Simulation summary

r2SCAN run on RbNbSi3O9 (#188) finished: mean electron effective mass = 3.40 electron masses
r²SCAN+rVV10 run on BaTa2Se6 (barium tantalum selenide) (#162) finished: mean electron effective mass = 1.70 electron masses
r2SCAN run on Sc2AlF9 (scandium aluminum fluoride) (#164) finished: mean electron effective mass = 5.00 electron masses
r2SCAN run on Na3SiO3(OH)·H2O (P21/c) finished: mean electron effective mass = 0.48 electron masses